HISS+SOC run on La2AsBi (space group R-3m) (remark: without LO-TO splitting) finished: highest Γ-point phonon frequency = 148 cm⁻¹